Computed values

Task: estimate the GFN1-xTB (tight binding) result for ordered Ge$_{0.25}$Si$_{0.75}$ in Pmm2 (remark: doubtful: the gap is so narrow that the bands may be inverted).
Answer: mean electron effective mass 0.33 m_e

Task: estimate the revPBE result for Ba$_{2}$InNbO$_{6}$ in P4/mmm ((001) in-plane biaxial strain of +1%).
Answer: mean electron effective mass 0.45 m_e